{"compound": "amorphous InGaZnO4 generated with a cooling rate of 3 K/ps", "system": "O atom (bonded to 1 In, 1 Ga and 2 Zn at 1.87 to 2.27 Å), no defects, quench #3", "method": "HSE06 on r2SCAN geometries", "remark": "such values missed their lab check; a learned potential made the glass", "¹⁷O quadrupolar coupling constant C_Q [MHz]": 2.30}
{"compound": "a-In–Ga–Zn–O with cation ratio In:Ga:Zn = 1:3:2", "system": "O atom (bonded to 2 In and 1 Ga; 3.00 Å from the defect) at interstitial H (charge -1; as H on metal; nearest metals Zn at 1.8 Å, In at 1.8 Å, Ga at 2.6 Å, Zn at 2.9 Å and Zn at 3.0 Å)", "method": "r2SCAN meta-GGA", "remark": "such values missed their lab check; a learned potential made the glass; usually not the lowest form at this charge", "¹⁷O quadrupolar coupling constant C_Q [MHz]": 4.83, "quadrupolar asymmetry parameter ηQ": 0.43}
{"compound": "amorphous In-Zn mixed oxide with a molar In-to-Zn ratio of 1:3", "system": "O atom (bonded to 1 In and 2 Zn; to 1 In and 3 Zn without the defect; 2.95 Å from the defect) at an O vacancy holding one H (charge -1; as H on metal; the missing O was bonded to 1 In and 3 Zn; nearest metals Zn at 1.5 Å, Zn at 2.0 Å, Zn at 2.1 Å, In at 2.1 Å and In at 3.5 Å)", "method": "r2SCAN meta-GGA", "remark": "such values missed their lab check; a learned potential made the glass; it may ionize in a larger cell; metals trap two of the electrons, and in HSE06 such forms are almost never as stable as charge +1", "¹⁷O quadrupolar coupling constant C_Q [MHz]": -2.97, "quadrupolar asymmetry parameter ηQ": 0.82}
{"compound": "amorphous In-Ga mixed oxide with a molar In-to-Ga ratio of 1:5", "system": "O atom (bonded to 3 Ga; 2.44 Å from the defect) at an O vacancy holding one H (charge +1; as H on metal; the missing O was bonded to 3 Ga; nearest metals Ga at 2.0 Å, Ga at 2.2 Å, Ga at 2.7 Å, Ga at 3.0 Å and Ga at 3.3 Å)", "method": "LAK on r2SCAN geometries", "remark": "such values missed their lab check; a learned potential made the glass; includes a lasting rearrangement of the glass", "¹⁷O quadrupolar coupling constant C_Q [MHz]": 5.12}
{"compound": "a-In–Ga–Zn–O with cation ratio In:Ga:Zn = 4:2:3", "system": "O atom (bonded to 2 In and 2 Zn; 2.49 Å from the defect) at an O vacancy holding one H (charge -1; as H on metal; the missing O was bonded to 3 In and 1 Zn; nearest metals In at 1.9 Å, In at 2.2 Å, In at 2.2 Å, In at 2.4 Å and Zn at 2.9 Å)", "method": "LAK on r2SCAN geometries", "remark": "such values missed their lab check; a learned potential made the glass; it may ionize in a larger cell; metals trap two of the electrons, and in HSE06 such forms are almost never as stable as charge +1; the sign means little, as η is near 1", "¹⁷O quadrupolar coupling constant C_Q [MHz]": 2.71}
{"compound": "amorphous In-Ga-Zn oxide (In:Ga:Zn = 2:1:1)", "system": "O atom (bonded to 1 In, 1 Ga and 1 Zn; to 1 In, 1 Ga and 2 Zn without the defect; 3.05 Å from the defect) at an O vacancy (charge +2; the missing O was bonded to 1 In, 2 Ga and 1 Zn; nearest metals Ga at 2.1 Å, Ga at 2.2 Å, In at 2.7 Å, Ga at 3.0 Å and Zn at 3.1 Å)", "method": "LAK on r2SCAN geometries", "remark": "such values missed their lab check; a learned potential made the glass; includes a lasting rearrangement of the glass", "¹⁷O quadrupolar coupling constant C_Q [MHz]": 2.03}
{"compound": "amorphous In-Ga-Zn oxide (In:Ga:Zn = 2:1:2)", "system": "O atom (bonded to 2 In and 1 Ga; 3.42 Å from the defect) at an O vacancy holding one H (charge +1; as H on metal; the missing O was bonded to 1 In, 1 Ga and 1 Zn; nearest metals Ga at 1.8 Å, Zn at 1.9 Å, In at 2.2 Å, In at 3.5 Å and Ga at 3.5 Å)", "method": "r2SCAN meta-GGA", "remark": "such values missed their lab check; a learned potential made the glass", "¹⁷O quadrupolar coupling constant C_Q [MHz]": 5.58, "quadrupolar asymmetry parameter ηQ": 0.30}
{"compound": "a-In–Ga–Zn–O with cation ratio In:Ga:Zn = 5:1:3", "system": "O atom (bonded to 1 In and 2 Ga; 2.95 Å from the defect) at an O vacancy (charge 0; the missing O was bonded to 2 In, 1 Ga and 1 Zn; nearest metals Ga at 1.8 Å, In at 2.1 Å, In at 2.1 Å, Zn at 2.5 Å and Ga at 3.5 Å)", "method": "LAK on r2SCAN geometries", "remark": "such values missed their lab check; a learned potential made the glass", "¹⁷O quadrupolar coupling constant C_Q [MHz]": 5.19}
{"compound": "amorphous In-Zn oxide (In:Zn = 2:1)", "system": "O atom (of a hydroxyl; neighbours In at 2.17 Å (which has 5 O), In at 2.19 Å (6 O); H at 0.991 Å; 0.99 Å from the defect) at interstitial H (charge +1; as a hydroxyl; nearest metals In at 2.4 Å, In at 2.7 Å, In at 2.8 Å, In at 2.9 Å and In at 3.3 Å)", "method": "r2SCAN meta-GGA", "remark": "such values missed their lab check; a learned potential made the glass; the sign means little, as η is near 1", "¹⁷O quadrupolar coupling constant C_Q [MHz]": -5.22, "quadrupolar asymmetry parameter ηQ": 0.98}
{"compound": "a-In–Ga–Zn–O with cation ratio In:Ga:Zn = 2:3:1", "system": "O atom (bonded to 4 In; 3.19 Å from the defect) at interstitial H (charge -1; as a hydroxyl; nearest metals Ga at 2.3 Å, Ga at 2.4 Å, Ga at 2.5 Å, In at 2.5 Å and In at 2.8 Å)", "method": "HSE06 on r2SCAN geometries", "remark": "such values missed their lab check; a learned potential made the glass; it may ionize in a larger cell; metals trap two of the electrons, and in HSE06 such forms are almost never as stable as charge +1; the sign means little, as η is near 1", "¹⁷O quadrupolar coupling constant C_Q [MHz]": 2.08}
{"compound": "amorphous In-Zn mixed oxide with a molar In-to-Zn ratio of 1:2", "system": "O atom (of a hydroxyl; neighbours Zn at 2.04 Å (which has 4 O), Zn at 2.06 Å (3 O), Zn at 2.10 Å (5 O); H at 0.970 Å; 0.97 Å from the defect) at interstitial H (charge -1; as a hydroxyl; nearest metals Zn at 2.5 Å, Zn at 2.5 Å, Zn at 2.6 Å, Zn at 2.6 Å and In at 2.7 Å)", "method": "HSE06 on r2SCAN geometries", "remark": "such values missed their lab check; a learned potential made the glass; it may ionize in a larger cell; metals trap two of the electrons, and in HSE06 such forms are almost never as stable as charge +1", "¹⁷O quadrupolar coupling constant C_Q [MHz]": -6.59, "quadrupolar asymmetry parameter ηQ": 0.27}